Computed values

| crystal | symmetry | method | u_rms of Se along c at 298 K [Å] | √⟨u_⊥c²⟩ of Se at 298 K [Å] |
|---|---|---|---|---|
| Ag3Bi3MnSe8 | R-3m | r2SCAN+rVV10 | 0.119 | 0.128 |